DFT results

monoclinic HfO2, interstitial Cu next to a substitutional Al impurity at the Hf site, charge +1, spin 1/2, about C1 symmetry, nucleus: O with 1 Al at 1.92 Å, 1 Cu at 1.95 Å and 2 Hf at 2.17 to 2.22 Å, 1.95 Å from the atom with the most spin
functional: HSE06
isotropic hyperfine interaction with the oxygen-17 nucleus: -40.9 MHz
axial component of the ¹⁷O hyperfine tensor, (A∥ − A_iso)/2: -15.1 MHz
¹⁷O CQ: 3.54 MHz
EFG asymmetry parameter η: 0.62
site spin magnetisation (Voronoi-cell integration): 0.082 electrons
Ns↑ − Ns↓ in the atom's PAW sphere: 0.005 electrons